Q: What does DFT (r2SCAN) give for a complex of a nitrogen substitutional and the hydrogen interstitial (N_{Si}–H_{i}) in Si (charge 0, C3v symmetry, local vibrational mode: the 3rd highest of 3, a bend or wag of H across its bond to Si, 2-fold degenerate)?
A: The proportion of the vibrational mode's kinetic energy localised on the hydrogen of the defect is 0.76, the kinetic energy distribution (KED) fraction for one silicon atom 1.47 Å from the defect's hydrogen is 0.09 and the squared amplitude of the normalized mass-weighted eigenvector on a Si atom close to the defect is 0.03.

Q: What does DFT (r2SCAN) give for a carbon-on-silicon antisite defect (CSi) in 4H-SiC (P63mc) (4H polytype, charge 0, C3v symmetry, local vibrational mode: the 3rd highest of 3, mainly a stretch of C-C, in a phonon gap)?
A: The fractional contribution to the mode kinetic energy from one C neighbor 1.69 Å from the defect's C is 0.47, the proportion of the vibrational mode's kinetic energy localised on the carbon of the defect is 0.12, the mode KE fraction on C at 1.68 Å from the defect C (maximum over 2 such atoms) is 0.09, the fractional contribution to the mode kinetic energy from one C neighbor 1.67 Å from the defect's C is 0.03 and the kinetic energy distribution (KED) fraction of the mode for C at 1.68 Å from the defect C (lower-share atom of 2) is 0.03.